Calculated properties

[r2SCAN] SrZrO3 (Imma): effective mass of electrons along the crystallographic a axis = 0.44 m₀, effective electron mass in the c direction = 0.51 m₀, effective electron mass in the b direction = 3.1 m₀